First-principles data

With r2SCAN+rVV10, we obtain for Bi on Ge's site in Ge4Se3S in P-1 (an ordered alloy, on the 2i site with 1 S + 2 Se neighbours at a mean 2.53 Å) a Bader charge of the Bi atom in charge state +1 of 1.14 e and a Bader charge of the Bi atom in charge state -1 of 0.66 e. With r2SCAN meta-GGA, we obtain for Bi_Y in rhombohedral YOF in R-3m, No. 166 a Bader charge of the Bi atom in charge state +2 of 2.59 e, a Bader charge of the Bi atom in charge state +1 of 2.24 e and a Bader charge of the Bi atom in charge state 0 of 2.04 e.